Q: What does r²SCAN give for inverse perovskite Ti3InC?
A: The bulk modulus is 157 GPa.